First-principles data

Calculations on Cu$_8$Ge in I4/mmm with DFT-r2SCAN yield a density of states within about 0.4 eV of the Fermi energy of 0.284 states/eV per atom.

With DD-r²SCANH+SOC, we obtain for CaBiSbTiO6 in R3 a calculated VBM–CBM gap of 4.12 eV.